DFT results

hydroxyl-covered anatase TiO2(001) with a terminal OH density of 4.7 × 10¹⁴ cm⁻², Ti atom (in C12H21O2Ti; bonded to 2 O and 5 C, and to O of the surface) of the adsorbed product of the step O-H* + Ti(C5Me5)(OMe)3 → O-Ti(C5Me5)(OMe)2* + MeOH, coverage 0.78 × 10¹⁴ cm⁻² / HSE06 ΔSCF on r²SCAN+rVV10 geometries (remark: not checked against measurements; the real surface's full reconstruction is left out; the product may have lower forms; less sure for a transition metal in a compound) / core-level Ti 2p3/2 binding-energy shift (relative to Ti bonded to 3 O and 5 C in gaseous Ti(C5Me5)(OMe)3) 0.49 eV
clean C54-TiSi2(001), surface Ti atom (bonded to 8 Si, and to Al of the adsorbate; level with the adsorbate-free surface's top heavy atom) beside reacted AlHMe2 (split into C2H6Al (on Si and Ti) and H (on Si and Ti)), coverage 0.64 × 10¹⁴ cm⁻² / PBEsol ΔSCF on r²SCAN+rVV10 geometries (remark: its lab check passed, but had no case like this; the thin slab distorts; the surface is metastable, as it has a lower form; other products may be lower) / binding energy offset of the titanium 2p3/2 photoemission peak from the substrate's own peak 0.56 eV